Computed values

With HSE06, we obtain for tetragonal Hf3Ru2Ni in I4/mmm, #139 (I4/mmm-type order, 56% pairs of dissimilar atoms) (remark: doubtful: it includes the strain energy of another functional's geometry) an energy per atom referenced to the P4/mmm atomic arrangement of 2.909 meV per atom.